Relaxed structures from a DFT study of Fe on Ge's site at the perfect screw dislocation in Ge (Fd-3m)

They can include metastable forms and reference structures, such as a clean host or a free molecule. Learned potentials proposed many of the starting structures, and made any amorphous part.

The defect in the dipole's cell (FeGe575, charge +2, net moment 2 μB), relaxed in r2SCAN:
576
Lattice="21.2816 -19.7002 2.0054 20.7081 19.7002 -2.014 0 0 16.0607" pbc="T T T"
Ge 30.174 10.249 -0.997
Ge 27.842 9.469 -0.764
Ge 13.863 6.91 -0.667
Ge 13.864 9.372 -0.733
Ge 25.526 6.191 -0.563
Ge 16.184 10.207 -0.589
Ge 23.174 10.281 -0.569
Ge 25.486 13.588 -0.606
Ge 18.552 6.138 -0.496
Ge 20.867 6.978 -0.484
Ge 20.856 9.442 -0.526
Ge 16.177 12.668 -0.546
Ge 23.165 12.746 -0.512
Ge 18.492 13.506 -0.471
Ge 18.587 3.677 -0.349
Ge 18.463 15.967 -0.32
Ge 20.771 16.821 -0.306
Ge 16.446 0.379 -0.039
Ge 40.793 0.395 0.022
Ge 20.715 19.278 -0.04
Ge 5.836 0.471 0.086
Ge 30.081 0.513 0.284
Ge 14.116 -2.937 0.372
Ge 5.715 2.921 0.376
Ge 36.072 3.617 0.416
Ge 28.017 -2.838 0.48
Ge 33.76 2.745 0.541
Ge 8.047 3.674 0.626
Ge 11.835 -3.875 0.669
Ge 8.046 6.153 0.726
Ge 30.445 -6.999 0.843
Ge 11.826 -6.295 0.751
Ge 31.357 6.962 0.889
Ge 10.357 9.424 0.993
Ge 31.359 9.426 0.96
Ge 9.471 -6.989 1.088
Ge 10.36 6.957 1.081
Ge 32.754 -6.191 1.193
Ge 29.012 6.245 1.23
Ge 12.687 10.211 1.229
Ge 29.013 3.812 1.315
Ge 26.677 10.286 1.288
Ge 32.553 -3.742 1.417
Ge 7.063 -2.774 1.44
Ge 12.751 2.802 1.396
Ge 15.047 6.111 1.387
Ge 17.358 9.403 1.436
Ge 24.35 9.469 1.422
Ge 26.674 12.757 1.351
Ge 15 13.491 1.446
Ge 15.069 3.647 1.542
Ge 22.043 6.166 1.531
Ge 17.368 6.942 1.484
Ge 24.36 7.006 1.455
Ge 19.675 10.242 1.479
Ge 19.664 12.703 1.531
Ge 21.977 13.544 1.518
Ge 4.748 -3.641 1.568
Ge 26.718 2.911 1.586
Ge 34.951 -2.958 1.667
Ge 10.754 -0.566 1.675
Ge 19.763 2.857 1.693
Ge 22.071 3.702 1.671
Ge 21.944 16.004 1.672
Ge 34.936 -0.505 1.938
Ge 26.654 0.449 1.913
Ge 17.542 -0.452 2.029
Ge 24.395 -0.403 1.985
Ge 2.289 0.438 1.993
Ge 12.97 0.373 1.959
Ge 19.846 0.399 1.976
Ge 37.267 0.358 2.019
Ge 6.973 -0.339 2.116
Ge 20.034 -16.846 2.292
Ge 22.34 -15.991 2.305
Ge 22.254 -3.698 2.295
Ge 17.599 -2.911 2.274
Ge 24.569 -2.852 2.332
Ge 22.321 -13.529 2.442
Ge 19.96 -7 2.437
Ge 22.276 -6.159 2.442
Ge 15.289 -3.754 2.381
Ge 37.246 2.812 2.379
Ge 4.546 3.744 2.387
Ge 17.657 -12.77 2.487
Ge 24.635 -12.69 2.51
Ge 17.651 -10.305 2.536
Ge 24.635 -10.227 2.54
Ge 19.969 -9.463 2.488
Ge 15.302 -6.213 2.526
Ge 29.377 -3.639 2.469
Ge 15.337 -13.613 2.583
Ge 26.948 -6.93 2.591
Ge 10.624 -2.891 2.615
Ge 12.987 -9.5 2.744
Ge 26.951 -9.386 2.671
Ge 12.987 -7.048 2.745
Ge 32.561 3.629 2.676
Ge 29.27 -6.102 2.765
Ge 9.201 3.01 2.758
Ge 32.549 6.101 2.818
Ge 30.181 0.477 2.952
Ge 9.102 0.601 3.046
Ge 30.177 10.262 3.023
Ge 33.962 -7.03 3.216
Ge 8.298 -6.13 3.165
Ge 30.236 2.923 3.23
Ge 11.547 6.119 3.158
Ge 8.313 -3.655 3.286
Ge 11.552 3.647 3.308
Ge 27.853 7.007 3.289
Ge 13.859 9.408 3.282
Ge 27.847 9.471 3.274
Fe 31.478 -2.8 3.365
Ge 13.869 6.939 3.353
Ge 16.184 10.219 3.426
Ge 23.169 10.274 3.443
Ge 25.48 13.576 3.396
Ge 18.545 6.131 3.515
Ge 25.529 6.194 3.459
Ge 20.861 6.972 3.526
Ge 20.851 9.435 3.485
Ge 16.173 12.679 3.464
Ge 23.162 12.738 3.499
Ge 18.488 13.516 3.545
Ge 36.254 -3.749 3.615
Ge 3.539 -2.837 3.634
Ge 16.262 2.82 3.607
Ge 25.552 3.733 3.589
Ge 38.569 -2.91 3.704
Ge 23.245 2.889 3.7
Ge 18.575 3.667 3.66
Ge 18.458 15.978 3.696
Ge 20.765 16.825 3.713
Ge 28.005 -0.354 3.852
Ge 38.53 -0.451 3.96
Ge 3.379 -0.392 3.993
Ge 21.016 -0.421 4.012
Ge 16.308 0.371 3.982
Ge 23.302 0.431 3.981
Ge 40.831 0.401 4.002
Ge 20.693 19.281 4.002
Ge 13.987 -0.487 4.093
Ge 33.932 0.371 4.078
Ge 5.636 0.461 4.065
Ge 23.524 -16.806 4.285
Ge 18.853 -16.037 4.333
Ge 18.773 -3.73 4.297
Ge 21.084 -2.879 4.27
Ge 18.794 -6.191 4.439
Ge 25.837 -3.649 4.373
Ge 14.112 -2.937 4.385
Ge 5.714 2.927 4.391
Ge 18.833 -13.571 4.475
Ge 25.815 -13.495 4.521
Ge 21.15 -12.725 4.458
Ge 21.147 -10.259 4.498
Ge 23.467 -9.418 4.533
Ge 16.478 -7.029 4.52
Ge 23.464 -6.951 4.473
Ge 28.208 -2.791 4.453
Ge 31.786 -0.677 4.521
Ge 36.068 3.642 4.451
Ge 14.169 -12.792 4.638
Ge 16.482 -9.491 4.56
Ge 25.789 -6.114 4.563
Ge 11.777 -3.688 4.645
Ge 33.747 2.805 4.609
Ge 28.136 -12.673 4.688
Ge 14.166 -10.334 4.701
Ge 28.139 -10.211 4.696
Ge 7.993 3.867 4.678
Ge 30.471 -6.934 4.84
Ge 11.781 -6.168 4.751
Ge 8.005 6.289 4.754
Ge 30.466 -9.408 4.939
Ge 31.363 6.945 4.893
Ge 31.358 9.413 4.967
Ge 10.363 9.452 5
Ge 9.465 -6.97 5.114
Ge 10.357 6.986 5.084
Ge 32.799 -6.142 5.158
Ge 32.838 -3.658 5.21
Ge 29.052 6.13 5.242
Ge 12.681 10.262 5.243
Ge 29.068 3.642 5.347
Ge 26.659 10.309 5.298
Ge 7.071 -2.814 5.42
Ge 12.761 2.762 5.442
Ge 15.047 6.094 5.396
Ge 17.358 9.4 5.447
Ge 24.343 9.469 5.437
Ge 26.656 12.767 5.368
Ge 22.035 6.169 5.544
Ge 17.367 6.936 5.499
Ge 24.35 7.006 5.469
Ge 19.677 10.24 5.492
Ge 19.668 12.704 5.541
Ge 15.007 13.5 5.466
Ge 21.984 13.548 5.53
Ge 4.753 -3.662 5.569
Ge 26.73 2.907 5.597
Ge 15.077 3.625 5.56
Ge 35.14 -2.91 5.65
Ge 9.068 0.556 5.687
Ge 19.755 2.858 5.702
Ge 22.063 3.707 5.68
Ge 21.955 16.01 5.683
Ge 26.863 0.456 5.884
Ge 17.538 -0.455 5.992
Ge 35.211 -0.451 5.967
Ge 6.855 -0.385 5.98
Ge 24.538 -0.392 5.988
Ge 19.823 0.4 5.96
Ge 37.461 0.396 6.035
Ge 12.849 0.327 6.122
Ge 2.285 0.436 6.061
Ge 20.048 -16.843 6.3
Ge 22.353 -15.994 6.313
Ge 22.29 -3.688 6.295
Ge 17.591 -2.912 6.277
Ge 24.622 -2.843 6.33
Ge 15.284 -3.759 6.398
Ge 37.291 2.835 6.385
Ge 4.542 3.742 6.4
Ge 22.333 -13.531 6.454
Ge 17.661 -12.757 6.507
Ge 24.647 -12.688 6.525
Ge 19.975 -9.454 6.506
Ge 19.969 -6.99 6.455
Ge 15.301 -6.219 6.531
Ge 22.288 -6.149 6.459
Ge 15.342 -13.595 6.612
Ge 17.656 -10.293 6.553
Ge 24.643 -10.227 6.555
Ge 26.967 -6.943 6.612
Ge 29.325 -3.649 6.648
Ge 9.2 2.882 6.624
Ge 12.981 -9.499 6.727
Ge 26.967 -9.41 6.684
Ge 12.978 -7.037 6.708
Ge 32.515 3.64 6.738
Ge 29.29 -6.12 6.795
Ge 10.623 -3.019 6.777
Ge 32.529 6.114 6.846
Ge 30.174 10.249 7.03
Ge 10.72 -0.609 7.059
Ge 31.754 -0.599 7.093
Ge 33.952 -6.96 7.243
Ge 8.276 -6.127 7.189
Ge 31.674 -3.02 7.247
Ge 11.526 6.118 7.16
Ge 27.842 7.017 7.249
Ge 8.27 -3.656 7.334
Ge 11.511 3.643 7.287
Ge 13.86 6.922 7.349
Ge 13.86 9.388 7.274
Ge 27.84 9.472 7.255
Ge 30.205 2.875 7.401
Ge 16.182 10.21 7.438
Ge 25.483 13.588 7.423
Ge 18.551 6.139 7.532
Ge 25.528 6.188 7.462
Ge 20.867 6.979 7.545
Ge 20.854 9.443 7.503
Ge 23.172 10.282 7.46
Ge 16.178 12.671 7.478
Ge 23.163 12.747 7.518
Ge 36.291 -3.747 7.644
Ge 3.56 -2.841 7.64
Ge 16.279 2.827 7.632
Ge 25.548 3.727 7.6
Ge 18.494 13.509 7.558
Ge 38.589 -2.903 7.741
Ge 23.237 2.887 7.702
Ge 18.586 3.678 7.679
Ge 18.477 15.968 7.716
Ge 20.78 16.821 7.729
Ge 33.893 0.341 7.936
Ge 23.294 0.426 7.942
Ge 38.539 -0.451 8.031
Ge 3.518 -0.392 8.014
Ge 20.99 -0.421 7.996
Ge 27.872 -0.388 8.028
Ge 16.446 0.379 7.988
Ge 40.817 0.407 8.048
Ge 20.72 19.278 7.993
Ge 14.187 -0.473 8.071
Ge 5.835 0.471 8.115
Ge 23.517 -16.804 8.31
Ge 18.882 -16.012 8.343
Ge 18.773 -3.723 8.299
Ge 21.087 -2.879 8.266
Ge 25.775 -3.66 8.417
Ge 14.113 -2.937 8.4
Ge 30.073 0.567 8.385
Ge 5.715 2.921 8.405
Ge 18.85 -13.556 8.487
Ge 25.814 -13.498 8.545
Ge 21.162 -12.716 8.468
Ge 21.153 -10.256 8.511
Ge 23.469 -9.418 8.547
Ge 16.469 -7.026 8.535
Ge 23.464 -6.956 8.49
Ge 18.787 -6.186 8.452
Ge 36.083 3.634 8.451
Ge 16.477 -9.489 8.576
Ge 25.784 -6.123 8.577
Ge 28.096 -2.818 8.553
Ge 33.772 2.77 8.587
Ge 14.153 -12.774 8.659
Ge 14.149 -10.305 8.715
Ge 28.131 -10.207 8.744
Ge 11.833 -3.875 8.697
Ge 8.047 3.673 8.655
Ge 28.126 -12.661 8.755
Ge 11.825 -6.295 8.779
Ge 8.046 6.152 8.755
Ge 30.468 -6.964 8.878
Ge 31.354 6.972 8.92
Ge 30.466 -9.431 8.965
Ge 10.359 9.42 9.023
Ge 31.36 9.433 8.989
Ge 9.471 -6.988 9.116
Ge 10.36 6.953 9.109
Ge 32.784 -6.168 9.247
Ge 28.993 3.862 9.339
Ge 28.999 6.281 9.253
Ge 12.695 10.187 9.254
Ge 26.678 10.284 9.314
Ge 32.79 -3.698 9.382
Ge 12.749 2.802 9.423
Ge 15.044 6.115 9.408
Ge 24.35 9.468 9.45
Ge 26.674 12.755 9.379
Ge 7.058 -2.775 9.471
Ge 17.366 6.943 9.513
Ge 24.36 7.004 9.481
Ge 17.355 9.405 9.466
Ge 19.673 10.241 9.51
Ge 15.008 13.48 9.479
Ge 4.742 -3.642 9.601
Ge 26.714 2.919 9.616
Ge 15.067 3.65 9.566
Ge 22.043 6.165 9.558
Ge 19.659 12.703 9.564
Ge 21.974 13.543 9.551
Ge 35.113 -2.936 9.654
Ge 10.753 -0.566 9.704
Ge 19.763 2.856 9.72
Ge 22.071 3.701 9.697
Ge 21.937 16.002 9.714
Ge 26.638 0.453 9.936
Ge 35.007 -0.487 9.958
Ge 24.38 -0.398 10.014
Ge 2.292 0.436 10.026
Ge 12.97 0.374 9.987
Ge 19.845 0.399 10.001
Ge 37.317 0.376 10.045
Ge 17.541 -0.451 10.055
Ge 6.969 -0.341 10.147
Ge 20.046 -16.837 10.321
Ge 22.349 -15.984 10.334
Ge 22.245 -3.698 10.316
Ge 17.601 -2.911 10.295
Ge 15.291 -3.753 10.405
Ge 24.55 -2.846 10.352
Ge 37.263 2.825 10.408
Ge 4.544 3.738 10.418
Ge 22.327 -13.524 10.472
Ge 17.663 -12.761 10.518
Ge 24.64 -12.685 10.541
Ge 19.971 -9.46 10.518
Ge 19.96 -6.998 10.466
Ge 22.275 -6.158 10.47
Ge 15.344 -13.6 10.616
Ge 17.653 -10.299 10.567
Ge 24.64 -10.222 10.572
Ge 26.961 -6.92 10.634
Ge 15.302 -6.212 10.554
Ge 10.624 -2.891 10.644
Ge 26.955 -9.379 10.706
Ge 29.318 -3.652 10.693
Ge 32.554 3.645 10.714
Ge 12.987 -9.496 10.773
Ge 12.988 -7.045 10.774
Ge 29.298 -6.125 10.823
Ge 9.199 3.007 10.788
Ge 32.548 6.113 10.849
Ge 30.093 0.606 11
Ge 9.1 0.598 11.076
Ge 30.177 10.266 11.053
Ge 33.982 -7.064 11.248
Ge 8.298 -6.131 11.194
Ge 11.546 6.112 11.187
Ge 8.313 -3.655 11.316
Ge 30.2 3.014 11.265
Ge 11.551 3.642 11.337
Ge 27.847 7.019 11.323
Ge 13.861 9.391 11.315
Ge 27.845 9.48 11.306
Ge 31.62 -2.891 11.389
Ge 13.87 6.927 11.382
Ge 25.482 13.572 11.427
Ge 18.544 6.13 11.544
Ge 25.525 6.199 11.49
Ge 20.851 9.433 11.515
Ge 16.182 10.213 11.461
Ge 23.17 10.272 11.473
Ge 16.169 12.674 11.504
Ge 23.162 12.735 11.529
Ge 16.26 2.823 11.635
Ge 25.545 3.738 11.618
Ge 20.862 6.97 11.556
Ge 18.483 13.513 11.582
Ge 36.279 -3.763 11.655
Ge 38.582 -2.915 11.746
Ge 3.534 -2.842 11.672
Ge 23.239 2.892 11.729
Ge 18.575 3.667 11.689
Ge 18.435 15.973 11.751
Ge 20.749 16.821 11.759
Ge 27.961 -0.342 11.894
Ge 38.54 -0.456 11.997
Ge 3.376 -0.396 12.028
Ge 21.005 -0.42 12.041
Ge 16.309 0.373 12.011
Ge 23.288 0.436 12.011
Ge 40.836 0.399 12.037
Ge 20.685 19.277 12.041
Ge 13.988 -0.486 12.122
Ge 33.969 0.37 12.076
Ge 5.633 0.456 12.098
Ge 23.523 -16.809 12.317
Ge 18.763 -3.73 12.322
Ge 21.068 -2.879 12.291
Ge 31.753 -0.574 12.348
Ge 18.866 -16.028 12.363
Ge 25.74 -3.644 12.423
Ge 14.115 -2.936 12.413
Ge 5.71 2.92 12.423
Ge 18.838 -13.566 12.505
Ge 21.153 -12.722 12.488
Ge 21.145 -10.259 12.528
Ge 16.476 -7.027 12.55
Ge 23.455 -6.955 12.503
Ge 18.791 -6.19 12.467
Ge 28.053 -2.782 12.531
Ge 36.07 3.643 12.477
Ge 25.81 -13.504 12.551
Ge 16.482 -9.489 12.59
Ge 23.463 -9.42 12.564
Ge 25.773 -6.113 12.594
Ge 33.752 2.798 12.626
Ge 14.169 -12.785 12.67
Ge 28.129 -12.688 12.719
Ge 14.166 -10.33 12.732
Ge 28.129 -10.231 12.729
Ge 11.78 -3.687 12.673
Ge 7.989 3.857 12.71
Ge 11.782 -6.166 12.781
Ge 7.999 6.276 12.786
Ge 30.461 -6.991 12.899
Ge 31.36 6.95 12.925
Ge 30.456 -9.451 12.979
Ge 10.36 9.421 13.038
Ge 31.357 9.417 12.999
Ge 9.466 -6.967 13.144
Ge 10.353 6.962 13.118
Ge 32.815 -6.307 13.234
Ge 32.817 -3.891 13.328
Ge 29.043 6.151 13.283
Ge 12.686 10.201 13.297
Ge 26.661 10.306 13.336
Ge 29.049 3.672 13.392
Ge 15.046 6.093 13.432
Ge 26.658 12.766 13.402
Ge 7.072 -2.817 13.451
Ge 12.761 2.761 13.473
Ge 17.367 6.933 13.531
Ge 24.349 7.007 13.501
Ge 17.359 9.397 13.481
Ge 24.344 9.469 13.468
Ge 19.678 10.238 13.524
Ge 14.99 13.483 13.51
Ge 4.755 -3.665 13.601
Ge 26.715 2.919 13.632
Ge 15.077 3.623 13.593
Ge 22.034 6.169 13.575
Ge 19.669 12.701 13.575
Ge 21.985 13.545 13.561
Ge 35.088 -2.948 13.658
Ge 9.068 0.552 13.719
Ge 19.754 2.858 13.734
Ge 22.062 3.708 13.713
Ge 21.956 16.008 13.716
Ge 26.832 0.47 13.924
Ge 17.536 -0.454 14.024
Ge 35.177 -0.485 13.992
Ge 6.855 -0.388 14.012
Ge 24.512 -0.389 14.022
Ge 19.821 0.4 13.994
Ge 2.279 0.43 14.096
Ge 37.434 0.368 14.062
Ge 12.851 0.326 14.153
Ge 20.049 -16.846 14.332
Ge 22.352 -15.998 14.345
Ge 22.238 -3.69 14.331
Ge 17.591 -2.911 14.309
Ge 15.284 -3.758 14.429
Ge 24.544 -2.841 14.369
Ge 37.277 2.814 14.412
Ge 4.537 3.734 14.432
Ge 22.329 -13.536 14.485
Ge 17.661 -12.758 14.537
Ge 19.971 -9.457 14.536
Ge 19.96 -6.994 14.485
Ge 22.275 -6.153 14.487
Ge 15.343 -13.596 14.642
Ge 24.642 -12.696 14.555
Ge 17.653 -10.296 14.584
Ge 24.634 -10.236 14.585
Ge 26.948 -6.957 14.637
Ge 15.302 -6.218 14.562
Ge 29.256 -3.664 14.648
Ge 26.957 -9.423 14.713
Ge 12.978 -7.035 14.739
Ge 9.2 2.877 14.657
Ge 12.98 -9.496 14.758
Ge 29.267 -6.139 14.829
Ge 10.627 -3.02 14.807
Ge 32.512 3.63 14.757
Ge 32.526 6.106 14.872
Ge 31.726 -0.658 14.983
Ge 10.722 -0.611 15.09
Ge 8.277 -6.127 15.221
Ge 11.527 6.111 15.196
Ge 33.961 -7.047 15.305
Ge 31.602 -3.071 15.254
Ge 11.511 3.637 15.321
Ge 27.844 7.013 15.297
Ge 8.275 -3.657 15.365
Ge 30.206 2.85 15.414
Ge 25.544 3.732 15.638
Ge 36.19 -3.763 15.701
Ge 3.561 -2.843 15.671
Ge 16.28 2.827 15.665
Ge 23.234 2.89 15.738
Ge 38.519 -2.917 15.791
Ge 33.838 0.303 15.944
Ge 3.518 -0.393 16.046
Ge 20.986 -0.421 16.032
Ge 27.853 -0.397 16.048
Ge 23.29 0.429 15.983
Ge 14.188 -0.472 16.104
Ge 38.506 -0.462 16.07
Ge 23.512 -16.81 16.343
Ge 18.763 -3.724 16.34
Ge 21.073 -2.878 16.312
Ge 18.87 -16.027 16.372
Ge 25.716 -3.678 16.422
Ge 18.842 -13.568 16.517
Ge 21.154 -12.726 16.499
Ge 21.144 -10.265 16.541
Ge 23.447 -6.968 16.517
Ge 18.784 -6.188 16.484
Ge 25.807 -13.507 16.575
Ge 16.475 -9.492 16.607
Ge 23.46 -9.428 16.577
Ge 16.467 -7.029 16.567
Ge 25.762 -6.136 16.6
Ge 14.151 -12.779 16.688
Ge 14.147 -10.309 16.746
Ge 28.118 -12.675 16.785
Ge 28.12 -10.225 16.771
Ge 30.452 -9.457 16.994
